Computed values

optB88-vdW//rev-vdW-DF2 gives the surface reaction Hf(NH3)F_ads → Hf(NH3)_ads + F_ads on HfN(100), Hf/N termination (remark: the same calculation in rev-vdW-DF2 missed its lab check) an activation barrier from the adsorbed reactant of 1.02 eV.

optB88-vdW//rev-vdW-DF2 predicts that the reaction CHCHCCH* → C2H2* + CHC* on Al-terminated NiAl(100) (remark: the same calculation in rev-vdW-DF2 missed its lab check) has an activation barrier from the adsorbed reactant of 1.65 eV.

RPBE//rev-vdW-DF2 predicts that the C–H activation step 1,3-CHD(ad) → c-CH2CHCHCHCHCH(ad) + H(ad) on iridium (100) (chd: 1,3-cyclohexadiene) has an activation barrier from the adsorbed reactant of 0.24 eV and an energy of the transition state relative to the gas-phase reactant of -1.12 eV.

optB88-vdW//rev-vdW-DF2 gives the reaction MoO2(acac)2* → MoO(acac)2* + O* on Mo(321) precovered with 5.4 CO per nm² (1.67 nm² cell, acac: acetylacetonate) (remark: the same calculation in rev-vdW-DF2 missed its lab check on clean surfaces' barriers; the surface itself rearranges; the layer rearranges into a higher form than its reference, and a lower one may exist) an activation barrier from the adsorbed reactant of 0.46 eV and an energy of the transition state relative to the gas-phase reactant of -4.58 eV.